formula & space group & system & functional & result \\
\hline
SiSn$_3$O$_8$ & C2/m & - & HSE06 & calculated band-gap energy 3.20 eV \\
WTi$_4$ & C2/m & using the WMo$_4$ cell parameters & OFR2 & mean density of states in a window of roughly ±0.2 eV centred on E$_F$ 1.332 states/eV per atom \\
ZrNbMoP$_3$ & R3 & - & PBEsol & Voigt–Reuss–Hill shear modulus 117.6 GPa; Hill-averaged Young's modulus 291.9 GPa; elastic stiffness coefficient c$_{11}$ 272.2 GPa; elastic stiffness coefficient c$_{12}$ 105.5 GPa; elastic stiffness coefficient c$_{13}$ 145.8 GPa; elastic stiffness coefficient c$_{33}$ 398.3 GPa \\
FePdCu$_2$ & P4mm & +2% uniaxial deformation along [100] & WC & mean density of states in a window of roughly ±0.2 eV centred on E$_F$ 0.608 states/eV per atom; average Fermi velocity 4.117 10⁵ m/s; spin polarization near E$_F$ -48.59 %; maximum site-projected spin moment 2.865 Bohr magnetons \\